Simulation summary

When the Zr-Pd-Sn compound ZrPdSn in #194 is calculated with r²SCANh, the magnetization M is 0.00 Bohr magnetons per atom.

When the aluminum titanium oxide Al₂Ti₇O₁₅ in #12 is calculated with r2SCAN (remark: the magnetic order is undecided), the magnetization M is 0.13 Bohr magnetons per atom.

We ran r²SCAN+U on the iron titanium oxide FeTiO₃ in #9 and found that its magnetization M is 0.00 Bohr magnetons per atom.

We ran r2SCAN on Sr3Zr2O7 in Ccce and found that its magnetization M is 0.00 Bohr magnetons per atom.

When the thallium nickel sulfide TlNi₂S₂ in #139 is calculated with r2SCAN (remark: the magnetic order is undecided), the magnetization M is 0.00 Bohr magnetons per atom.

We ran HSE06+D3 on CdZn4Se5 in I-4m2 and found that its magnetization M is 0.00 Bohr magnetons per atom.

When the gallium niobium oxide GaNb₃O₉ in #15 is calculated with r2SCAN, the magnetization M is 0.00 Bohr magnetons per atom.

We ran r2SCAN on Zn₂Sn₂As₃N in #5 and found that its magnetization M is 0.00 Bohr magnetons per atom.